Relaxed structures from a DFT study of W substituting for Al at the Σ3 (112)[1-10] symmetric tilt grain boundary in L12 Al3Sc

They can include metastable forms and reference structures, such as a clean host or a free molecule. Learned potentials proposed many of the starting structures, and made any amorphous part.

A slab (Al179Sc60W, net moment 0.8 μB), relaxed in r2SCAN with the first 40 atoms held:
240
Lattice="11.5587 7.0782 0 -11.5587 7.0782 0 0 0 37.88" pbc="T T F"
Sc -2.837 4.815 17.928
Sc 2.929 4.818 17.918
Sc -2.837 11.892 17.928
Sc 2.929 11.896 17.918
Al -5.735 4.847 17.97
Al 0.047 4.75 18.023
Al 5.824 4.847 17.97
Al 0.047 11.828 18.023
Al -9.948 7.14 18.99
Al -1.516 7.138 18.99
Al 1.611 7.14 18.99
Al 10.043 7.139 18.99
Al -7.164 7.185 18.992
Al -4.304 7.18 18.992
Al 4.395 7.185 18.992
Al 7.255 7.18 18.992
Sc 0.047 2.251 20.009
Sc 0.047 9.329 20.009
Al -7.126 4.617 20.231
Al -4.346 4.615 20.234
Al 4.433 4.617 20.231
Al 7.213 4.615 20.234
Al -1.445 4.704 20.295
Al 1.534 4.707 20.292
Al -1.445 11.782 20.295
Al 1.534 11.785 20.292
Sc -2.911 2.212 20.728
Sc 2.998 2.212 20.741
Al -5.736 9.197 20.747
Al 5.823 9.198 20.747
Sc -2.911 9.29 20.728
Sc 2.998 9.29 20.741
Al -7.139 6.947 21.748
Al 4.42 6.946 21.748
Al -10.132 7.026 21.709
Al -1.352 7.026 21.714
Al 1.427 7.026 21.709
Al 10.207 7.026 21.714
Al -4.331 6.947 21.751
Al 7.228 6.947 21.751
Al -2.559 7.112 6.482
Al 9 7.112 6.482
Al 0.11 0.626 6.585
Al 0.11 7.705 6.585
Al -5.494 7.108 6.699
Al 6.065 7.108 6.699
Al 1.719 2.563 7.125
Al 1.719 9.641 7.125
Al -1.655 2.512 7.182
Al -7.13 9.399 7.235
Al 4.429 9.399 7.235
Al -1.655 9.59 7.182
Al -4.275 9.434 7.282
Al 7.284 9.434 7.281
Sc -0.047 4.974 7.475
Sc -0.047 12.052 7.476
Al -5.758 4.737 7.982
Al 5.8 4.737 7.982
Sc 3.024 4.817 8.02
Sc 3.024 11.896 8.02
Sc -2.981 4.814 8.106
Sc -2.982 11.893 8.106
Al -10.01 7.2 8.794
Al 1.549 7.2 8.794
Al -7.163 7.204 8.936
Al -1.414 7.202 8.916
Al 4.395 7.204 8.935
Al 10.144 7.202 8.916
Al -4.235 7.223 9.043
Al 7.324 7.223 9.043
Sc 0.059 2.496 9.683
Al 2.952 2.454 9.707
Al 2.952 9.532 9.707
Sc 0.059 9.575 9.682
Al -2.842 2.458 9.78
Sc -5.723 9.544 9.845
Al -2.842 9.536 9.78
Sc 5.836 9.544 9.845
Al -1.356 4.868 10.49
Al 1.46 4.876 10.46
Al -1.356 11.946 10.49
Al 1.46 11.954 10.46
Al -7.192 4.84 10.57
Al -4.29 4.837 10.613
Al 4.367 4.84 10.57
Al 7.268 4.838 10.613
Al 0.064 0.138 11.379
Sc -8.627 7.206 11.429
Al 0.064 7.216 11.379
Sc 2.932 7.206 11.429
Al -5.738 7.193 11.454
Sc -2.83 7.191 11.476
Al 5.821 7.194 11.454
Sc 8.729 7.192 11.476
Al 1.487 2.495 12.232
Al 1.487 9.573 12.231
Al -1.376 2.486 12.253
Al -7.183 9.547 12.297
Al -4.281 9.547 12.312
Al 4.376 9.547 12.297
Al 7.278 9.546 12.312
Al -1.376 9.564 12.253
Sc -5.735 4.839 13.089
Al -2.825 4.824 13.088
Al 2.922 4.834 13.066
Sc 5.823 4.839 13.09
Sc 0.052 4.853 13.052
Al -2.825 11.903 13.088
Sc 0.052 11.932 13.052
Al 2.922 11.912 13.066
Al -10.07 7.217 13.929
Al -7.193 7.212 13.937
Al -1.383 7.214 13.942
Al 1.489 7.216 13.929
Al 4.366 7.212 13.937
Al 10.175 7.214 13.943
Al -4.277 7.211 13.95
Al 7.282 7.212 13.951
Sc -2.84 2.478 14.847
Al 0.048 2.48 14.798
Sc 2.937 2.483 14.834
Al -5.734 9.571 14.82
Sc -2.841 9.556 14.846
Al 0.048 9.558 14.798
Sc 2.937 9.562 14.835
Al 5.825 9.571 14.82
Al -7.184 4.869 15.548
Al 1.478 4.852 15.547
Al 4.374 4.869 15.547
Al 1.478 11.93 15.547
Al -1.382 4.848 15.555
Al -4.28 4.865 15.556
Al 7.278 4.865 15.556
Al -1.383 11.926 15.555
Sc -5.734 7.218 16.415
Sc 5.825 7.218 16.416
Sc 0.047 0.116 16.476
Al -8.61 7.219 16.456
Al -2.855 7.215 16.464
Sc 0.048 7.194 16.474
Al 2.948 7.218 16.454
Al 8.703 7.214 16.464
Al -1.448 2.395 17.455
Al 1.545 2.396 17.452
Al -1.447 9.473 17.453
Al 1.544 9.474 17.451
Al -7.155 9.506 17.561
Al -4.309 9.503 17.569
Al 4.403 9.507 17.562
Al 7.251 9.503 17.573
Al -2.856 4.575 22.622
Sc 0.049 4.61 22.648
Al 2.947 4.57 22.627
Al -2.856 11.657 22.62
Al 2.943 11.654 22.625
Sc -5.738 4.569 22.66
Sc 5.823 4.565 22.663
Sc 0.043 11.691 22.654
Al -1.382 2.22 23.289
Al 1.469 2.219 23.292
Al -1.383 9.297 23.288
Al 1.468 9.299 23.292
Al -7.169 9.277 23.352
Al -4.281 9.282 23.369
Al 4.38 9.284 23.357
Al 7.268 9.282 23.352
Sc -8.63 6.975 24.243
Al -5.727 6.967 24.245
Sc -2.839 6.966 24.249
Al 0.038 6.982 24.22
Sc 2.931 6.974 24.24
Al 5.826 6.974 24.23
Al 0.034 14.061 24.222
Sc 8.712 6.967 24.26
Al -7.187 4.608 25.111
Al -4.299 4.622 25.105
Al -1.401 4.607 25.081
Al 1.487 4.612 25.098
Al 4.382 4.621 25.122
Al 7.26 4.62 25.1
Al -1.411 11.677 25.087
Al 1.484 11.691 25.102
Al -2.846 2.228 25.894
Al 2.925 2.246 25.93
Sc 0.032 2.251 25.86
Sc -5.73 9.327 25.887
Sc 0.034 9.327 25.851
Al 2.931 9.326 25.915
Sc 5.834 9.328 25.881
Al -2.873 9.281 25.997
Al -10.126 6.969 26.725
Al -7.139 6.966 26.732
Al 1.446 6.973 26.722
Al 4.42 6.965 26.738
Al -4.276 7.014 26.841
Al -1.392 6.953 26.77
Al 7.248 6.956 26.801
Al 10.155 6.965 26.793
Sc -2.847 4.552 27.528
Sc -2.844 11.66 27.54
Al -5.719 4.601 27.645
Al 0.019 4.594 27.625
Sc 2.916 4.641 27.604
Al 0.022 11.66 27.645
Sc 2.92 11.724 27.618
Al 5.863 4.529 27.704
Al -1.388 2.231 28.45
Al 1.43 2.292 28.438
Al -1.473 9.284 28.434
Al 1.425 9.359 28.428
Al 4.405 9.369 28.447
W -4.292 9.277 28.452
Al 7.236 9.312 28.456
Al -7.087 9.382 28.457
Al 2.934 7.118 28.989
Al -8.637 7.162 28.979
Al -2.867 6.932 29.193
Al 8.703 6.861 29.339
Sc 0.093 6.953 29.34
Sc -5.799 6.967 29.393
Sc 5.775 6.979 29.381
Sc 0.091 14.04 29.371
Al 7.266 4.523 30.076
Al -7.089 4.501 30.192
Al 1.334 4.497 30.153
Al -4.271 4.555 30.16
Al -1.455 4.573 30.163
Al 4.434 4.554 30.193
Al -1.441 11.632 30.194
Al 1.338 11.577 30.181
Al -5.768 9.456 30.812
Sc -2.867 2.129 30.908
Sc 2.891 2.148 30.932
Al -0.023 2.357 30.927
Sc -2.897 9.19 30.889
Sc 2.903 9.204 30.922
Al -0.015 9.398 30.873
Al 5.834 9.442 30.928
Al -8.672 6.246 31.379
Al 2.809 6.252 31.408

A slab (Al179Sc60W, net moment 1.4 μB), relaxed in r2SCAN with the first 40 atoms held:
240
Lattice="11.5587 7.0782 0 -11.5587 7.0782 0 0 0 37.88" pbc="T T F"
Sc -2.837 4.815 17.928
Sc 2.929 4.818 17.918
Sc -2.837 11.892 17.928
Sc 2.929 11.896 17.918
Al -5.735 4.847 17.97
Al 0.047 4.75 18.023
Al 5.824 4.847 17.97
Al 0.047 11.828 18.023
Al -9.948 7.14 18.99
Al -1.516 7.138 18.99
Al 1.611 7.14 18.99
Al 10.043 7.139 18.99
Al -7.164 7.185 18.992
Al -4.304 7.18 18.992
Al 4.395 7.185 18.992
Al 7.255 7.18 18.992
Sc 0.047 2.251 20.009
Sc 0.047 9.329 20.009
Al -7.126 4.617 20.231
Al -4.346 4.615 20.234
Al 4.433 4.617 20.231
Al 7.213 4.615 20.234
Al -1.445 4.704 20.295
Al 1.534 4.707 20.292
Al -1.445 11.782 20.295
Al 1.534 11.785 20.292
Sc -2.911 2.212 20.728
Sc 2.998 2.212 20.741
Al -5.736 9.197 20.747
Al 5.823 9.198 20.747
Sc -2.911 9.29 20.728
Sc 2.998 9.29 20.741
Al -7.139 6.947 21.748
Al 4.42 6.946 21.748
Al -10.132 7.026 21.709
Al -1.352 7.026 21.714
Al 1.427 7.026 21.709
Al 10.207 7.026 21.714
Al -4.331 6.947 21.751
Al 7.228 6.947 21.751
Al -2.581 7.118 6.506
Al 8.692 7.261 6.533
Al -0.065 0.55 6.566
Al 0.091 7.725 6.604
Al -5.525 7.138 6.681
W 6.07 7.239 6.972
Al 1.623 2.52 7.144
Al 4.472 9.33 7.108
Al 1.745 9.618 7.146
Al -1.624 2.548 7.239
Al -7.18 9.385 7.22
Al 7.255 9.498 7.172
Al -1.667 9.594 7.194
Al -4.287 9.446 7.278
Sc -0.048 4.994 7.484
Sc -0.011 11.993 7.521
Al 5.799 4.751 7.858
Al -5.748 4.792 8.018
Sc 3.014 4.782 8.017
Sc 3.042 11.878 8.022
Sc -2.973 4.818 8.14
Sc -2.994 11.903 8.103
Al -10.037 7.192 8.763
Al 1.53 7.18 8.8
Al -7.175 7.194 8.934
Al -1.424 7.201 8.93
Al 4.408 7.178 8.899
Al 10.146 7.183 8.92
Al -4.246 7.223 9.032
Al 7.331 7.217 9.089
Al 2.931 2.434 9.707
Sc 0.059 2.49 9.709
Al 2.959 9.528 9.693
Sc 0.055 9.562 9.692
Al -2.839 2.476 9.799
Al -2.849 9.541 9.786
Sc -5.739 9.558 9.809
Sc 5.832 9.557 9.805
Al -1.355 4.87 10.511
Al 1.463 4.864 10.471
Al -1.362 11.932 10.497
Al 1.46 11.951 10.451
Al -7.193 4.844 10.574
Al -4.301 4.849 10.623
Al 4.373 4.828 10.563
Al 7.267 4.819 10.622
Al 0.055 0.125 11.378
Sc -8.64 7.2 11.432
Al -5.746 7.201 11.449
Al 0.068 7.21 11.388
Sc 2.954 7.203 11.394
Sc -2.829 7.194 11.482
Al 5.827 7.207 11.484
Sc 8.724 7.194 11.47
Al 1.482 2.486 12.238
Al 1.496 9.563 12.225
Al -1.386 2.486 12.259
Al -7.187 9.545 12.284
Al -4.288 9.545 12.303
Al -1.376 9.558 12.255
Al 4.378 9.555 12.29
Al 7.275 9.558 12.31
Sc -5.738 4.846 13.094
Al -2.828 4.827 13.094
Sc 0.05 4.848 13.059
Al 2.924 4.836 13.053
Sc 5.822 4.833 13.101
Al -2.829 11.899 13.083
Sc 0.054 11.921 13.051
Al 2.923 11.91 13.068
Al -10.074 7.212 13.931
Al -7.195 7.216 13.937
Al -1.383 7.213 13.947
Al 1.496 7.213 13.921
Al 4.368 7.215 13.93
Al 7.276 7.214 13.948
Al 10.17 7.211 13.944
Al -4.279 7.216 13.952
Al 0.047 2.479 14.803
Sc 2.934 2.485 14.826
Al -5.735 9.57 14.815
Sc -2.841 9.556 14.843
Al 0.05 9.555 14.797
Sc 2.936 9.562 14.833
Al 5.822 9.572 14.818
Sc -2.844 2.481 14.854
Al -7.185 4.871 15.549
Al 1.479 4.851 15.547
Al 4.374 4.87 15.546
Al 1.478 11.928 15.547
Al -1.382 4.849 15.559
Al -4.284 4.868 15.558
Al 7.277 4.864 15.555
Al -1.382 11.924 15.555
Sc -5.735 7.22 16.415
Sc 5.825 7.218 16.412
Sc 0.046 0.116 16.475
Al -8.612 7.219 16.454
Al -2.855 7.217 16.466
Sc 0.049 7.195 16.476
Al 2.949 7.218 16.454
Al 8.702 7.215 16.466
Al 1.542 2.397 17.447
Al 1.544 9.474 17.448
Al -1.449 2.395 17.457
Al -1.449 9.472 17.455
Al -7.158 9.506 17.56
Al -4.308 9.504 17.572
Al 4.404 9.507 17.555
Al 7.248 9.503 17.572
Al -2.857 4.576 22.625
Al 2.944 4.574 22.624
Al -2.857 11.655 22.625
Al 2.944 11.652 22.623
Sc -5.739 4.563 22.656
Sc 0.046 4.616 22.652
Sc 5.819 4.563 22.657
Sc 0.046 11.694 22.652
Al -1.382 2.221 23.289
Al 1.465 2.22 23.291
Al -1.382 9.3 23.288
Al 1.465 9.298 23.291
Al 7.268 9.28 23.35
Al -7.175 9.281 23.356
Al -4.29 9.28 23.35
Al 4.384 9.28 23.355
Sc -8.63 6.974 24.237
Al -5.73 6.966 24.233
Al 0.036 6.984 24.223
Sc 2.929 6.974 24.237
Al 5.828 6.965 24.233
Al 0.036 14.062 24.223
Sc -2.843 6.971 24.261
Sc 8.715 6.971 24.262
Al -7.177 4.61 25.11
Al -4.293 4.61 25.101
Al -1.399 4.611 25.09
Al 1.488 4.612 25.101
Al 4.381 4.61 25.111
Al 7.265 4.61 25.101
Al -1.399 11.689 25.089
Al 1.488 11.69 25.1
Al -2.841 2.234 25.895
Sc 0.035 2.249 25.861
Al 2.933 2.243 25.914
Sc -5.723 9.32 25.88
Al -2.841 9.313 25.895
Sc 0.035 9.328 25.861
Al 2.933 9.321 25.914
Sc 5.836 9.319 25.879
Al -10.11 6.968 26.729
Al -7.14 6.963 26.732
Al 1.448 6.968 26.728
Al 4.419 6.963 26.731
Al -4.289 6.959 26.797
Al -1.398 6.962 26.791
Al 7.269 6.959 26.797
Al 10.161 6.962 26.791
Sc -2.843 4.562 27.541
Sc -2.843 11.641 27.541
Al -5.717 4.586 27.649
Al 0.029 4.587 27.64
Sc 2.933 4.627 27.609
Al 0.029 11.665 27.639
Sc 2.933 11.705 27.607
Al 5.842 4.586 27.65
Al 1.449 2.273 28.44
Al -1.379 9.304 28.45
Al -7.139 9.352 28.442
Al 1.449 9.352 28.44
Al 4.42 9.352 28.442
Al -1.379 2.226 28.451
Al -4.305 9.302 28.456
Al 7.253 9.302 28.455
Al -8.625 7.112 28.992
Al 2.934 7.114 28.99
Al -2.843 6.848 29.329
Al 8.715 6.848 29.33
Sc -5.773 6.953 29.366
Sc 0.089 6.952 29.363
Sc 5.785 6.953 29.367
Sc 0.089 14.03 29.363
Al -7.058 4.491 30.185
Al -4.261 4.541 30.177
Al -1.426 4.542 30.18
Al 1.365 4.491 30.178
Al 4.502 4.489 30.186
Al 7.298 4.541 30.178
Al -1.425 11.62 30.18
Al 1.367 11.57 30.177
Sc -2.841 2.107 30.911
Sc 2.938 2.115 30.923
Al 0.013 2.338 30.923
Sc -2.84 9.185 30.911
Sc 2.938 9.194 30.923
Al -5.7 9.416 30.929
Al 0.013 9.417 30.922
Al 5.858 9.417 30.928
Al -8.632 6.219 31.405
Al 2.927 6.218 31.402
